* Al3Pd7 in No. 12: r2SCAN meta-GGA a* coordinate in CIELAB color space 0.00
* TlBa2CuO5 in P4/mmm: r2SCAN meta-GGA yellowness (b*) -4
* Ni7Cr in No. 123: r2SCAN meta-GGA a* coordinate in CIELAB color space 0.00, metric chroma C*ab 0.00
* Ni16Mn6As7 in No. 225: r2SCAN meta-GGA a* coordinate in CIELAB color space 3
* GaCo4Mn2Si in No. 166: r2SCAN meta-GGA a* coordinate in CIELAB color space 1
* HfNi4P2 in P42/mnm: r2SCAN meta-GGA metric chroma C*ab 3
* LiAm2O3 in Immm: r2SCAN meta-GGA metric chroma C*ab 11
* InPdHo in No. 189: r2SCAN meta-GGA metric chroma C*ab 3
* AgYbGe in No. 189: r2SCAN meta-GGA a* coordinate in CIELAB color space 1, yellowness (b*) -1
* Au in R-3m: r2SCAN meta-GGA yellowness (b*) 9
* Sn3NiHf5 in No. 193: r2SCAN meta-GGA a* coordinate in CIELAB color space -2
* NiPu in No. 63: r2SCAN meta-GGA a* coordinate in CIELAB color space 0.00
* B1 TaC: r2SCAN meta-GGA a* coordinate in CIELAB color space -1
* Mn2ZnSe4 in No. 227: r2SCAN meta-GGA a* coordinate in CIELAB color space 5, yellowness (b*) -7
* IrCo8 in No. 139: r2SCAN meta-GGA a* coordinate in CIELAB color space -2, yellowness (b*) 5, metric chroma C*ab 5
* Co8Pd in I4/mmm: r2SCAN meta-GGA a* coordinate in CIELAB color space 0.00, yellowness (b*) 2, metric chroma C*ab 2
* Pd4Pu3 in No. 148: r2SCAN meta-GGA metric chroma C*ab 6
* GaCu6Si in No. 187: r2SCAN meta-GGA a* coordinate in CIELAB color space 9, yellowness (b*) -6
* PtMgCe in No. 189: r2SCAN meta-GGA a* coordinate in CIELAB color space 1